TASK gives an N vacancy near the interface of h-BN on monolayer WSe2 (1.9 Å into the h-BN from interface 1, at a site bonded to 3 B) (remark: one site in one model; one charge is only metastable; includes a wider rearrangement of the stack; not converged with the cell's size; the same calculation in HSE06 missed its lab check) a CTL (+1/0) referenced to the VBM of single-layer WSe2 of 1.66 eV.